Simulation summary

[DD-RSH-CAM] B-Ta2O5, Cl-for-O substitution (Cl(O)), on the 4e site with 2 Ta neighbours at a mean 1.91 Å: shortest Cl–Ta bond length, q = +1 = 2.44 Å, off-center displacement of Cl (charge state +1) = 0.54 Å, shortest Cl–Ta bond length, q = 0 = 2.41 Å, off-center displacement of Cl (charge state 0) = 0.60 Å